Calculated properties

According to r²SCAN, the Bi_{Sn} defect (4-fold site) in C5GeSi4Sn2 [Pm] (1 in 4) has a density of states within about 0.4 eV of the Fermi level of 0.128 states/eV per atom.
At the GGA-PBEsol level, the Mn_{Co} defect in α-Co [P63/mmc] (1 in 36) shows a density of states within about 0.4 eV of the Fermi level of 1.060 states/eV per atom, a spin polarisation near the Fermi level of -36.28 % and a largest spin moment on one atom of 2.283 μB.
At the WC level, the W_{Ti} defect in N3TiZr2 [P-3m1] (1 in 4) shows a density of states within about 0.4 eV of the Fermi level of 0.371 states/eV per atom.
At the LDA level, CN2Ti3 [P-3m1] shows a density of states within about 0.4 eV of the Fermi level of 0.362 states/eV per atom.